DFT results

Crystal	Theory	Remark	Result
hexagonal Re(10-10) with a hexagonal Ru(0001) overlayer, fit 3	r2SCAN+rVV10	-	work of interfacial separation 6.15 J/m2; closest atomic contact across the interface 2.60 Å; work function of Ru minus that of Re 0.354 eV
Ag(111)/scheelite-structured CaWO4(112)	r2SCAN+rVV10	this method failed a lab check: a work of adhesion's change between two substrates	work of separation (WoS) 0.530 J/m2; work of adhesion W_ad (at most 2γ_metal) 0.526 J/m2; angle of contact 125 °
I4/mmm KrF2(112) on I4/mmm SnF4(001)	r2SCAN+rVV10	-	work of interfacial separation 0.181 J/m2; closest atomic contact across the interface 2.65 Å; interface dipole -0.519 eV
rhombohedral KHoS2(10-11) with a cubic BaO(100) overlayer	r2SCAN+rVV10	-	work of interfacial separation 0.369 J/m2; closest atomic contact across the interface 2.61 Å; interface dipole 0.446 eV
hexagonal GaN(11-20) with a monoclinic AlGa3N4(010) [wurtzite (11-20)] overlayer	r2SCAN+rVV10	-	work of interfacial separation 4.43 J/m2; closest atomic contact across the interface 1.89 Å; interface dipole -0.218 eV
Os(0001) on Ta-ended TaN(10−12) (tungsten carbide structure)	r2SCAN+rVV10	-	work of separation (WoS) 4.99 J/m2; work of adhesion W_ad (at most 2γ_metal) 4.99 J/m2; angle of contact 68.4 °; interfacial spacing d 1.79 Å
antifluorite Na2Te(110) with a rhombohedral Al2O3(01-12) overlayer	r2SCAN+rVV10	-	work of interfacial separation 0.558 J/m2; closest atomic contact across the interface 2.33 Å; interface dipole 0.148 eV
rock-salt CdO(100) with a cubic Ir(111) overlayer, fit 2	r2SCAN+rVV10	this method failed a lab check: work of separation	work of interfacial separation 1.63 J/m2